The (110) surface of Sr3Au2Sn [P4/mmm] (10.7 Å film) was studied in HSE06 hybrid DFT, where its theoretical VBM–CBM gap equals 0.0 eV.
Within HSE06 hybrid DFT, bismuth at the cobalt position in Co1 S1 [P-3m1] (site fraction 1/18) is found to have a total spin moment per cell of 34 Bohr magnetons and a largest atomic spin magnetic moment of 2.481 Bohr magnetons.
A neutral missing molybdenum atom in Mo1 Pd1 Ti1 Zr1 [F-43m] (supercell of 32 atoms) was studied in r2SCAN meta-GGA, where its DOS near EF (about ±0.4 eV) equals 0.658 states/eV per atom.
Within TM, a (001) film of CrPd4 (about 8 Å thick) (remark: not the ground state) is found to have a magnetic moment per atom of 0.7 μ_B/atom.
the (11-20) Cd1 In1 P1 Se1 surface [R3m] (6.3 Å slab) was studied in EV93, where its theoretical VBM–CBM gap equals 1.5 eV.
ordered TaPtSi0.5Ge0.5 [Pm] was studied in DFT (PBEsol), where its polycrystalline shear wave velocity equals 2.346 km s⁻¹ and its Debye temperature from elastic constants equals 313.7 K.
A (010)-oriented slab of Pd1 Zn5 (about 12 Å thick, with indium in place of the outermost zinc) was studied in r2SCAN meta-GGA, where its DOS near EF (about ±0.2 eV) equals 0.279 states/eV per atom.
Ag1 Hg1 S1 [C2/m] was studied in MACE-MPA-0 (machine-learned potential) (remark: doubtful: it relaxed to a cell whose proportions differ from the given one's by over 8%), where its Hill-averaged shear modulus GH equals 4.25 GPa, its polycrystalline Young's modulus (Hill) equals 11.66 GPa, its νH equals 0.372, its longitudinal wave velocity of the polycrystalline aggregate equals 1.709 km s⁻¹, its polycrystalline shear wave velocity equals 0.771 km s⁻¹ and its Debye temperature from elastic constants equals 86.96 K.
Within r2SCAN meta-GGA, C2 N1 Ta1 Ti2 [P-3m1] is found to have a DOS near EF (about ±0.4 eV) of 0.340 states/eV per atom.
Tantalum at the molybdenum position (site 1 of 2) in Mo2 S8 Ti1 V1 [P3m1] (site fraction 1/6) was studied in MACE-MPA-0 (machine-learned potential) (remark: doubtful: it includes the strain energy of another functional's geometry), where its ΔE_sub equals -0.5 eV.
Br6 Mg1 Sc2 [C2/m] was studied in r2SCAN meta-GGA (remark: doubtful: it includes the strain energy of another functional's geometry), where its enthalpy of formation equals -1.8 eV per atom.
Within SevenNet-l3i5 (machine-learned potential), Ni2AlSi3 [C2221] is found to have a volume of 13 Å^3/atom.
Cu4 Nb1 Pt1 [F-43m] was studied in DFT-LDA (remark: doubtful: the average over energy may be far from the value at the Fermi level itself, and can even change the other way), where its DOS near EF (about ±0.4 eV) equals 0.495 states/eV per atom.
Within DFT (PBEsol), a neutral missing chlorine atom in Ag1 Bi1 Cl6 Fr2 [Fm-3m] (supercell of 30 atoms) is found to have a total spin moment per cell of 1 Bohr magnetons and a largest atomic spin magnetic moment of 0.308 Bohr magnetons.
Gold at the platinum position in Bi1 In1 Pt2 Ti2 [Fdd2] (site fraction 1/8) was studied in r2SCAN meta-GGA, where its cell length a equals 8.888 angstrom, its b equals 8.875 angstrom, its c equals 12.61 angstrom, its ⟨dNN⟩ (dopant site, 8-fold coordination) equals 2.767 angstrom and its per-atom volume change ΔV/V0 equals 1.123 %.
Within DFT (PBEsol), a neutral missing barium atom in B3 Ba4 N6 Sr1 [Im-3m] (supercell of 28 atoms) is found to have an average nearest-neighbor outward relaxation at the defect site of 0.201 angstrom and a largest atomic shift in the host crystal of 0.288 angstrom.
the (100) Ba1 Er2 Ni1 O5 surface [Immm] (5.5 Å slab) was studied in DFT (PBEsol) (remark: doubtful), where its largest atomic spin magnetic moment equals 2.858 Bohr magnetons.
Mo substituting for Ge in Heusler FeCo2Ge [Fm-3m] (1 in 8) was studied in DFT (PBEsol), where its DOS near EF (about ±0.4 eV) equals 0.936 states/eV per atom, its DOS spin polarization near EF equals -57.81 %, its total spin moment per cell equals 39.8 Bohr magnetons and its largest atomic spin magnetic moment equals 2.739 Bohr magnetons.
Zr6CuSb2 [P-62m] was studied in DFT (PBEsol), where its DOS near EF (about ±0.4 eV) equals 0.847 states/eV per atom.
A neutral missing copper atom (8-fold site) in Cu5 Zr1 [P6/mmm] (Cu-rich limit, 36-atom supercell) was studied in r2SCAN meta-GGA, where its defect formation energy equals 0.8 eV.
Nb substituting for Mo in Ti2Mo2Rh [I4/mmm] (1 in 10) was studied in DFT (PBEsol), where its DOS near EF (about ±0.4 eV) equals 0.546 states/eV per atom.
A neutral titanium antisite on the gold site in Au1 Ru2 Ti3 [P4/mmm] (supercell of 24 atoms) was studied in mTASK, where its DOS near EF (about ±0.4 eV) equals 0.646 states/eV per atom.
Within SevenNet-l3i5 (machine-learned potential), Al1 Cr4 V1 [P4/mmm] is found to have a volume of 13 Å^3/atom.
Within r2SCAN meta-GGA, the (110) surface of Co2ZnAl3 [P4/mmm] (6.1 Å film) is found to have an average distance from each atom to its closest neighbor of 2.477 angstrom, a slab thickness d between the centres of the outermost atoms of 4.722 angstrom and a shortest interatomic distance of 2.411 angstrom.